Q: What does r²SCAN with HSE06's shift give for amorphous In93Sn7 oxide (remark: a learned potential made the glass)?
A: The refractive index at 633 nm is 2.160.

Task: estimate the a learned potential result for a-Ge–As–Se (29 at.% Ge, 27 at.% As and 44 at.% Se).
Answer: density 4.443 g cm⁻³, atomic density 35.18 atoms/nm³ and average number of nearest neighbors per atom 2.875

Task: estimate the r2SCAN meta-GGA result for amorphous Si80Al20 oxide (remark: a learned potential made the glass).
Answer: low-frequency dielectric constant 4.25

Q: What does r²SCAN+rVV10 give for amorphous Si88H12 at 2.281 g/cm³ (remark: a learned potential made the glass)?
A: The elastic modulus (E) is 105 GPa, the average number of nearest neighbors per atom is 4.02, the average bond length is 2.341 Å, the ΔE_f is 0.248 eV/atom and the pressure P is 2.3 GPa.

Task: estimate the r²SCAN with HSE06's shift result for a-Si0.31B0.24Al0.23Ti0.22Ox (remark: a learned potential made the glass).
Answer: calculated Tauc optical gap 4.61 eV and refractive index at 633 nm 1.664

Q: What does a learned potential give for a-As–Te–Se (24 at.% As, 48.6 at.% Te and 27.4 at.% Se)?
A: The density is 5.096 g cm⁻³, the atomic density is 30.19 atoms/nm³ and the average number of nearest neighbors per atom is 2.35.

Task: estimate the r2SCAN meta-GGA result for a-Sn–Sb–Se (9 at.% Sn, 16 at.% Sb and 75 at.% Se) (remark: a learned potential made the glass).
Answer: low-frequency dielectric constant 16.3

Q: What does r²SCAN with HSE06's shift give for a-Ge–As–Te–S (36 at.% Ge, 21 at.% As, 25 at.% Te and 18 at.% S) (remark: a learned potential made the glass)?
A: The refractive index at 1550 nm is 3.949.

Task: estimate the r2SCAN meta-GGA result for a-Zr0.57Mg0.29La0.14Ox (remark: a learned potential made the glass).
Answer: low-frequency dielectric constant 21.1

Q: What does r²SCAN+rVV10 give for amorphous Hf88Sr12 oxynitride with 41% N (remark: a learned potential made the glass)?
A: The density is 9.253 g cm⁻³, the elastic modulus (E) is 150 GPa, the average cation coordination number is 6.03, the average bond length is 2.199 Å and the ΔE_f is -2.85 eV/atom.

Task: estimate the r²SCAN+rVV10 result for amorphous silicon-carbon-nitrogen (68 at.% Si, 17 at.% C and 15 at.% N, ρ = 2.646 g/cm³) (remark: a learned potential made the glass).
Answer: elastic modulus (E) 183 GPa, average bond length 2.066 Å, ΔE_f -0.0728 eV/atom and pressure P -2.0 GPa

Task: estimate the r2SCAN meta-GGA result for a-SiBNH (atomic ratio Si:B:N:H = 33:26:19:22, ρ = 2.500 g/cm³) (remark: a learned potential made the glass).
Answer: low-frequency dielectric constant 13.3

Task: estimate the r2SCAN meta-GGA result for a-Ta0.52Si0.28Hf0.2Ox (remark: a learned potential made the glass).
Answer: low-frequency dielectric constant 12.0

Q: What does a learned potential give for amorphous La48Si47Ti5 oxynitride with 23% N?
A: The density is 4.746 g cm⁻³, the atomic density is 69.02 atoms/nm³ and the average cation coordination number is 5.626.

Task: estimate the r²SCAN+rVV10 result for amorphous aluminum hafnium oxynitride (Al0.54Hf0.46O1.603N0.084) (remark: a learned potential made the glass).
Answer: density 6.545 g cm⁻³, elastic modulus (E) 156 GPa, average cation coordination number 5.38, average bond length 1.976 Å and ΔE_f -3.35 eV/atom

Q: What does r²SCAN+rVV10 give for a-SiBCH (atomic ratio Si:B:C:H = 15:10:43:32, ρ = 2.327 g/cm³) (remark: a learned potential made the glass)?
A: The elastic modulus (E) is 195 GPa, the average bond length is 1.733 Å, the ΔE_f is 0.145 eV/atom and the pressure P is 7.1 GPa.